DFT results

With ωB97X-D3(BJ), we obtain for the gas-phase ligand exchange WO(CH3)Cl3 + Al(CH3)3 → WO(CH3)2Cl2 + Al(CH3)2Cl a W–Cl interatomic distance for the bond that reacts in the first reactant of 2.28 angstrom, a MBO(W–Cl) for the reacting bond in the first reactant of 1.10, a q_Hirshfeld(W) in the first reactant of 0.69 e, an Al–C bond length (reacting bond, second reactant) of 1.96 angstrom, an Al–C Mayer bond order in the second reactant (reacting bond) of 1.05 and an Al Hirshfeld charge (reactant 2) of 0.59 e.
Calculations on the gas-phase reaction WO(CH3O)Cl3 + CH3OH → WO(CH3O)2Cl2 + HCl with ωB97X-D3(BJ) yield a W–Cl interatomic distance for the bond that reacts in the first reactant of 2.30 angstrom, a MBO(W–Cl) for the reacting bond in the first reactant of 1.10, a q_Hirshfeld(W) in the first reactant of 0.73 e, a H–O bond length (reacting bond, second reactant) of 0.96 angstrom and a H–O Mayer bond order in the second reactant (reacting bond) of 0.98.